Computed values

Ta5NbRh2 (P-4m2), W substituting for Nb, 1 in 4 by TM => density of electronic states g(E) within roughly 0.4 eV on either side of the Fermi level 0.731 states/eV per atom
Cs4TlBi3 (Pmm2), F_i^0 defect, 32-atom supercell by r2SCAN+SOC => density of electronic states g(E) within roughly 0.4 eV on either side of the Fermi level 0.396 states/eV per atom
ordered TaWS3.5Te0.5 (P1), V_Ta^0 defect (4-fold site), 24-atom supercell by r2SCAN+D3(BJ) => density of electronic states g(E) within roughly 0.4 eV on either side of the Fermi level 0.356 states/eV per atom
D022 VAl3 (I4/mmm), Ag_V defect, 1 out of 9 by DFT (LDA) => density of electronic states g(E) within roughly 0.4 eV on either side of the Fermi level 0.377 states/eV per atom
tau4-FeAl3Si2 (Pbcn), Zn_Al defect (10-fold site), 1 out of 12 by rMS-RPBEl => density of electronic states g(E) within roughly 0.4 eV on either side of the Fermi level 0.279 states/eV per atom
CsBiN (C2/m), P_N defect, 1 out of 8 by DFT (LDA) => density of electronic states g(E) within roughly 0.4 eV on either side of the Fermi level 0.564 states/eV per atom
Pd5CuIn2 (Pbam), V_Pd^0 defect (site 3 of 3), 32-atom supercell by r2SCAN+SOC => density of electronic states g(E) within roughly 0.4 eV on either side of the Fermi level 0.341 states/eV per atom
ordered In1.5Al1.5N2As (Cm), V_N^0 defect (next to 3 Al), 36-atom supercell by DFT-PBEsol => density of electronic states g(E) within roughly 0.4 eV on either side of the Fermi level 0.165 states/eV per atom